Computed values

second intermediate in the aqueous cleavage of the Si-Si bond of SiH2(NH2)-SiH3 (a cluster model of silicon-rich nitride) by F⁻, 3 further explicit waters, etchant at 1 mol/L, associative path; at this point: adduct; ωB97M-V/SMD//B3LYP-D4; Si-Si Wiberg bond order (bond to the leaving group) 0.95; IAO partial charge of the central Si 0.88 e; IAO partial charge of the leaving silicon atom 0.32 e; Wiberg bond order of the new Si–F bond 0.42
aqueous SiF3-Si(OH)3, before any attack on the bond shown by the dash; ωB97M-V/SMD//B3LYP-D4; Si-Si Wiberg bond order (bond to the leaving group) 0.81; IAO partial charge of the central Si 1.60 e; IAO partial charge of the leaving silicon atom 1.54 e; E_HOMO -11.007 eV; ε_LUMO (orbital may be diffuse) 0.698 eV
the second transition state in the aqueous cleavage of the Si-Si bond of Si(OH)3-Si(SiH3)2GeH3 (a cluster model of SiGe) by water, 3 further explicit waters, in pure water, associative path; at this point: Si-Si breaks; ωB97M-V/SMD//B3LYP-D4; Si-Si Wiberg bond order (bond to the leaving group) 0.22; IAO partial charge of the central Si 1.87 e; IAO partial charge of the leaving silicon atom -0.48 e
TS2, oxidation of Si-Si by the HO2⁻ ion in water, cluster Si(OH)3-SiH2F (silicon model), 3 further explicit waters, etchant at 1 mol/L, multistep oxidation; at this point: Si-O forms, Si-Si breaks, O-O breaks and 3 H transfers; ωB97M-V/SMD//B3LYP-D4; Si-Si Wiberg bond order (bond to the leaving group) 0.70; IAO partial charge of the central Si 1.45 e; IAO partial charge of the leaving silicon atom 0.95 e; Wiberg bond index of the forming Si–O bond 0.12
the second transition state in the aqueous oxidation of the Si-Si bond of SiH(SiH3)2-SiH3 (a cluster model of silicon) by HO2⁻, 4 further explicit waters, etchant at 1 mol/L, multistep oxidation; at this point: Si-O forms, Si-Si breaks, O-O breaks and H transfer; ωB97M-V/SMD//B3LYP-D4; Si-Si Wiberg bond order (bond to the leaving group) 0.65; IAO partial charge of the central Si -0.02 e; IAO partial charge of the leaving silicon atom 0.69 e; Wiberg bond index of the forming Si–O bond 0.18
intermediate of aqueous H2SO5-mediated Si–Si bond oxidation in SiH2F-SiH3, a cluster model of Si, 3 further explicit waters, etchant at 1 mol/L, its parts already together, multistep oxidation; at this point: adduct; ωB97M-V/SMD//B3LYP-D4; Si-Si Wiberg bond order (bond to the leaving group) 0.93; IAO partial charge of the central Si 0.92 e; IAO partial charge of the leaving silicon atom 0.31 e; Wiberg bond order of the new Si–O bond 0.37
intermediate in the aqueous oxidation of the Si-Si bond of Si(OH)3-SiH2OH (a cluster model of silicon) by peracetic acid, 3 further explicit waters, etchant at 1 mol/L, multistep oxidation; at this point: with the bond whole; ωB97M-V/SMD//B3LYP-D4; Si-Si Wiberg bond order (bond to the leaving group) 0.84; IAO partial charge of the central Si 1.49 e; IAO partial charge of the leaving silicon atom 0.76 e
the first transition state in the aqueous cleavage of the Si-Si bond of Si(SiH3)(OH)2-SiH3 (a cluster model of silicon) by OH⁻, 2 further explicit waters, etchant at 1 mol/L, associative path; at this point: Si-O forms; ωB97M-V/SMD//B3LYP-D4; Si-Si Wiberg bond order (bond to the leaving group) 0.91; IAO partial charge of the central Si 1.09 e; IAO partial charge of the leaving silicon atom 0.30 e; Wiberg bond index of the forming Si–O bond 0.17